TiGe [P2₁3] / r2SCAN / density of states N(E) averaged over approximately E_F ± 0.2 eV 0.894 states/eV per atom
NiGe2 [Fm-3m], on the lattice of NiSi2 / r2SCAN / nearest-neighbor distance averaged over all atoms 2.332 Å / mean bond length between the Ge site and its 4 nearest neighbours 2.332 Å
MnN [P-62m] / r2SCAN / crystallographic density D_x 6.023 g/cm^3 / nearest-neighbor distance averaged over all atoms 1.904 Å / length of lattice vector a 4.932 Å / c-axis length 2.707 Å / average Mn-site bond length (first coordination sphere) 2.018 Å
dihafnium nitride (Hf₂N) [P3̄m1] / r2SCAN / intrinsic resistivity at 300 K 42.0 μΩ·cm